Simulation summary

According to HSE06, ZnCu2SiTe2S2 [Fmm2] (temperature: 300) has a c-axis lattice thermal conductivity at 300 K from the Boltzmann transport equation with HSE06 of 3.74 W/mK.